monoclinic HfO2 (space group P21/c, monoclinic), Ba–Nb complex (Ba(Hf)–Nb(Hf)), charge -1, atom: Ba with 8 O at 2.36 to 3.36 Å, part of the defect / DFT (r2SCAN) / Bader charge of Ba (ground state): 1.57 e